First-principles data

Ta2CN in P4/mmm, No. 123
functional: r2SCAN
axial strain εa (%) at a volume strain of 1%: 0.34
percent change in lattice parameter c per 1% change in volume: 0.33